Computed values

The (001) facet of Sc<sub>5</sub>Co<sub>2</sub> (C2/c) (9.5 Å thick film) was studied in PET-OMat-S (machine-learned potential), where its γ<sub>surf</sub> equals 1.28 J/m^2.

Within BEEF-vdW, the (11-20) facet of ordered In<sub>0.5</sub>Al<sub>0.5</sub>Te (R3m) (10.1 Å thick film) (remark: doubtful: it includes the strain energy of another functional's geometry) is found to have a γ<sub>surf</sub> of 0.28 J/m^2.

The (110) facet of Mg<sub>4</sub>Pd<sub>5</sub>Au (P4/mmm) (9.1 Å thick film) was studied in AM05 (remark: doubtful: it includes the strain energy of another functional's geometry), where its γ<sub>surf</sub> equals 1.30 J/m^2.

The (010) surface of Sr6GeN2 (C2/m) (10.5 Å film) was studied in HSEsol (remark: doubtful: it includes the strain energy of another functional's geometry), where its γ<sub>surf</sub> equals 0.45 J/m^2.

Within r2SCAN+SOC, the (010) surface of NaCa3Bi2H (Immm) (9.4 Å film) is found to have a γ<sub>surf</sub> of 0.68 J/m^2.

Within HSE06, the (110) facet of Ta<sub>5</sub>Fe (P4/mmm) (4.5 Å thick film) (remark: doubtful: it includes the strain energy of another functional's geometry) is found to have a γ<sub>surf</sub> of 2.69 J/m^2.

Within r2SCAN+rVV10+SOC, the (0001) surface of IrPt3Sb8 (R-3) (7.5 Å film) (remark: doubtful: it includes the strain energy of another functional's geometry) is found to have a γ<sub>surf</sub> of 1.36 J/m^2.

Within rVV10, the (101) facet of TaSn<sub>2</sub> (I4/mcm) (6.5 Å thick film) (remark: doubtful: it includes the strain energy of another functional's geometry) is found to have a γ<sub>surf</sub> of 1.17 J/m^2.